Simulation summary

At the r2SCAN+rVV10 level, a 4-atom copper cluster on the bare (0001) face of β-Si3N4 (most favorable stacked or standing-up configuration) (remark: the surface is metastable, as it has a lower form) shows a min. d(Cu–Cu), intracluster of 2.35 Å, a min. distance to a surface nitrogen atom of 1.88 Å, a cluster net charge from Bader analysis of 0.78 e, a cluster-projected net spin moment, Hirshfeld scheme of 0.7 μ_B and an adhesion energy of the cluster to the support, without cluster relaxation energy (positive = attractive) of 8.74 eV.
According to rev-vdW-DF2//r2SCAN+rVV10, the reaction HfCp(NMe2)3 → C11H22HfN3* + H* (by C-H scission; HfCp(NMe2)3 = (cyclopentadienyl)tris(dimethylamido)hafnium) at a full inhibitor layer of C6H6 (bound by C6H6 → C6H6*; 2.5 per nm²) on bare ruthenium(0001) (1.57 nm² periodic slab model) (remark: not checked against measurements; the inhibitors move aside, over an unknown barrier) has a ΔETS (vs. separated reactants) of 1.07 eV, an Ea from the adsorbed state of 1.77 eV and an ETS(inhibited) − ETS(uninhibited), each at its best site of 3.41 eV.
According to r2SCAN+rVV10, a polar o-phase (Pca21) Hf0.5Zr0.5O2 (111) layer between two grounded Al (111) contacts (6-cation-layer film, cation-ordered, fcc Al electrodes strained to the film's lattice, monodomain, sharp interfaces, polarization referenced to the cubic fluorite phase) (remark: not checked against measurements) has a Pz(mid-film structure) − Pz(cubic fluorite) at zero field of 32.3 μC/cm2, a mid-film electric displacement of 32.5 μC/cm2, an out-of-plane strain at the film center relative to bulk with the same in-plane lattice parameters of 0.0 % and an average out-of-plane polar off-centering of cations relative to anions in the bulk of 0.17 Å.
According to HSE06 on r2SCAN geometries, InGaZnO4 (R3m) with Nb on 25% of the Zn sites (3.1×10²¹ cm⁻³) (crystal with Ga and Zn in separate layers, periodic array of neutral dopants, at the undoped r2SCAN lattice, no spin-orbit coupling) (remark: this method missed its lab check) has a conductivity effective mass along c (pristine host, rigid-band model, same electron density) of 1.05 m0 and a rigid-band optical mass m*_opt perpendicular to c of the undoped crystal at matched electron density of 0.532 m0.
According to ωB97M-V/C-PCM//B3LYP-D4, H3PO4-promoted hydrolytic cleavage of the Si–O bond of SiF3-OSi(NH2)3 (a cluster representing silicon oxynitride) in water (3 additional explicit H₂O, etchant at 1 mol L⁻¹, associative reaction path) (remark: this method missed its lab check) has a free energy of the pre-reaction complex with respect to the isolated reactants at 25 °C of 14.6 kJ/mol, a ΔG of the first intermediate (adduct) vs. separated reactants at 25 °C of -2.7 kJ/mol, a free energy of the second transition state (formation of the Si–O bond) relative to the isolated reactants at 25 °C of 19.4 kJ/mol, a Gibbs energy ΔG of the 2nd intermediate (addition complex) relative to the infinitely separated reactants at 25 °C of -9.1 kJ/mol, an Int3 adduct free energy vs. free reactants (25 °C) of -16.4 kJ/mol and a free energy of the adduct INT4 relative to the isolated reactants at 25 °C of 10.2 kJ/mol.
According to r2SCAN+rVV10, polar orthorhombic ZrO2 (space group 29) with cation-site Sr at 3.12% and compensating O vacancies on 1.56% of the O sublattice (biaxially strained (+3%) (001) film, single Zr31SrO63 SQS, coherent polarization reversal by exchange of the polar and nonpolar spacer layers) (remark: this method missed its lab check; the path passes a structure below both polar states; real films switch at far lower fields) has an ideal coercive field from the steepest point of the switching energy profile, forward of 22.9 MV/cm and an intrinsic coercive field from the maximum slope of the switching path, backward of 20.1 MV/cm.
At the PBE0-D3(BJ) on r2SCAN+rVV10 geometries level, one N2 molecule in hydrogenated amorphous silicon carbon nitride (SiCN:H) with 21 at.% H (model composition Si46N32C26H28) (site: one cell's bottleneck, ring: 11 Si, 5 C, 6 N, center to nearest atom of undisturbed glass: 1.77 Å, shortest contact: N–H 2.08 Å) (remark: not checked against measurements; the glass is a bond-switching model; for the intact gas, which may also react with the glass; counted from a lower form of the glass; the top is approximate, as no saddle converged) shows a bottleneck energy of the easiest diffusion path through the glass, relative to the most stable site of 0.83 eV.
According to harmonic transition-state theory on r2SCAN+rVV10//rev-vdW-DF2, the dissociation of adsorbed AlH2 into adsorbed AlH and H on Pt(111) (remark: the same calculation in rev-vdW-DF2 missed its lab check on barriers; a bond is so stretched that an adsorbate may be little more than its pieces) has a log10(k1/s⁻¹), forward step, T = 200 °C of 12.4, a log10(k1/s⁻¹), forward step, T = 300 °C of 12.5 and a log10(k1/s⁻¹), forward step, T = 400 °C of 12.6.
At the r2SCAN meta-GGA level, an O atom (bonded to 2 Ga and 1 Zn; 3.18 Å from the defect) at interstitial H (charge +1; as a hydroxyl; nearest metals Ga at 2.4 Å, Ga at 2.6 Å, Zn at 2.6 Å, Zn at 2.9 Å and Ga at 3.0 Å) in amorphous InGaZnO4 of low density (5.53 g/cm³) (remark: not checked against measurements; a learned potential made the glass; without the cell's charged background, about 0.2 eV higher per unit of positive charge; with the core hole its sign may differ) shows an O 1s binding energy shift in the initial-state approximation, relative to the O mean in the pristine film of 0.50 eV and an O 1s binding energy shift in the initial-state approximation, relative to the same atom without the defect of 0.11 eV.
According to a collision-limit estimate on CCSD(T)//PBE0-D3(BJ), the gas-phase reaction [Ga(OH)3]2 → 2 Ga(OH)3 (remark: not checked against measurements) has an upper limit of log10 k∞ (k∞ in s⁻¹) at 200 °C of -2.4, an upper limit of log10 k∞ (k∞ in s⁻¹) at 300 °C of 1.2 and an upper limit of log10 k∞ (k∞ in s⁻¹) at 400 °C of 3.6.
According to r2SCAN meta-GGA, a threefold-coordinated Si atom bonded to two Si and one O near the interface in HfO2 on Si(001) with a nitrided SiO2 interlayer (0.4 Å into the Si from interface 1, the upper (001) face of Si against SiO2, total charge 0, reaction: Si• + H2 → Si-H + H) (remark: one path at one site in one model; the released atom ends up bonded, not free; the same calculation in HSE06 missed its lab check) has an IS energy referenced to the separated reactants, neutral dangling bond and gas-phase H2 of 0.06 eV, a transition-state energy relative to the isolated neutral dangling bond and gas-phase H2 of 0.90 eV and a reaction energy from isolated reactants to isolated products of 1.02 eV.
At the HSE06-D3//r2SCAN+rVV10 level, Si(100)-(2×1) with one Cl on each dimer atom and adsorbed CF (coverage 0.85 × 10¹⁴ cm⁻², molecular state) (remark: not checked against measurements; the gap nearly closes, so it's sensitive to the cell and method; at best metastable, as a reacted form is lower in r2SCAN+rVV10) shows an adsorption energy, negative when adsorption is favourable of -0.58 eV.
According to ωB97M-V//ωB97X-D3(BJ), the gas-phase dissociative ionization e⁻ + ScCl3(C2H4) → ScCl3⁺ + C2H4 + 2 e⁻ (remark: not checked against measurements) has a thermodynamic threshold (T = 0 K) of 11.76 eV.
According to r2SCAN meta-GGA, wz-AlN:Mg,Si with 8.33% Mg and 8.33% Si as percentages of all cation sites (zero stress, single Al40Mg4Si4N48 SQS, homogeneous polarization switching via the nonpolar h-BN-like phase) (remark: the same calculation in r2SCAN+rVV10 missed its lab check; real films switch at far lower fields) has an ideal coercive field from the steepest point of the switching energy profile, forward of 32.2 MV/cm and an intrinsic coercive field from the maximum slope of the switching path, backward of 32.6 MV/cm.
At the HSE06-D3(BJ)//r2SCAN+rVV10 level, the reaction Al* + 3 F* + CO(g) → Al vacancy + AlF3(CO)(g) at a top Al atom (originally bonded to 3 F and 3 O) on (0001) surface of fluorinated α-Al2O3, 10.2 F atoms/nm² (on a reconstructed surface, cell area 1.37 nm²) (remark: not checked against measurements; the starting site has a lower form; the surface has many rebuilt forms, and lower ones may exist) shows an overall reaction energy per atom removed of 3.85 eV.
At the r2SCAN+rVV10 level, a substrate-free HfO2 film 6 cation layers thick, cut parallel to the (100) plane of the monoclinic P21/c crystal (F substituted for O at 2 F per O, 1 O replaced per 27 Å² on each face) (remark: not checked against measurements) shows a surface stress f along the 5.18 Å cell axis (f > 0 for tension) of 0.73 N/m, a surface stress component perpendicular to the 5.18 Å axis (positive in tension) of 0.63 N/m and a surface shear stress magnitude along the 5.18 Å cell vector of 0.00 N/m.
At the RPBE//rev-vdW-DF2 level, W(C6H6)(a) → W(a) + C6H6(a) on the (112) face of tetragonal WSi2 terminated by Si (remark: this method puts whole depositions too far uphill) shows a reaction energy for separately adsorbed reactants and products of 1.73 eV.
At the GGA-PBEsol level, the Y-site vacancy at the Y-terminated surface of the CrB-type YSi(010) slab (ideal surface with the energetically preferred termination) (remark: not checked against measurements; this ideal face wouldn't be stable in equilibrium) shows a 300 °C effective formation energy referred to the bulk crystal at stoichiometry of 0.75 eV.
At the HSE06 on r2SCAN geometries level, an O atom (bonded to 2 In and 1 Ga; to 2 In, 1 Ga and 1 Zn without the defect; 4.00 Å from the defect) at an O vacancy holding one H (charge +1; as H on metal; the missing O was bonded to 3 In and 1 Zn; nearest metals In at 1.9 Å, In at 2.2 Å, In at 2.3 Å, Ga at 3.5 Å and Zn at 3.5 Å) in a-In–Ga–Zn–O with cation ratio In:Ga:Zn = 2:1:1 (remark: such values missed their lab check; a learned potential made the glass; includes a lasting rearrangement of the glass; the sign means little, as η is near 1) shows a ¹⁷O NMR quadrupolar coupling parameter C_Q of 3.43 MHz.
According to RPBE//rev-vdW-DF2, the reaction CH3CH2CH3* → CH3CH2CH2* + H* on Al/Ni-terminated NiAl(110) has a transition-state energy relative to the gas-phase reactant of 1.83 eV.
According to B2GP-PLYP-D3(BJ)//ωB97X-D3(BJ), ion-pair production in the gas phase (e + WO2(NH2) → WO(NH2)⁺ + O⁻ + e) (remark: not checked against measurements; a ground state's spin is unsure) has a thermodynamic threshold (T = 0 K) of 13.84 eV.
At the optB86b-vdW level, a bilayer of α-In2Se3-type Ga2S3 (fourfold side up) on α-In2Se3-type Ga2S3 (fourfold side down) sliding from AbBcA BaCcB to AbBcA CbAaC stacking (anion positions in capital letters, lowest atomic plane first) (remark: not checked against measurements; sensitive to the choice of valence shells) shows an energy per unit area required to separate the layers of 20.20 meV/Å² and a peak shear stress between the layers of 337 MPa.
According to HSE06 hybrid DFT, a pair made of a nitrogen substitutional on oxygen and a vacancy on the oxygen sublattice (NO–VO) in hafnon (hafnium silicate) (charge +2, spin 1/2, about Cs symmetry, nucleus: Hf with 6 O at 2.00 to 2.21 Å and 1 N at 2.26 Å, 2.26 Å from the atom with the most spin) (remark: the isotropic part lacks core polarization) has an isotropic hyperfine coupling constant of ¹⁷⁷Hf of -19.1 MHz and a dipolar ¹⁷⁷Hf hyperfine coupling constant T (A∥ = a_iso + 2T) of -0.92 MHz.
According to DFT-LDA, wurtzite AlN with Mg on 16.7% of the cation sites and Si on 16.7% of the cation sites ((0001) film at 0% biaxial strain, one quasi-random Al32Mg8Si8N48 cell, single domain) (remark: not checked against measurements) has an elastic stiffness constant C11 of 365 GPa, an elastic stiffness constant C12 of 136 GPa, an elastic stiffness constant C13 of 110 GPa, an elastic stiffness constant C33 of 336 GPa and an elastic stiffness constant C44 of 107 GPa.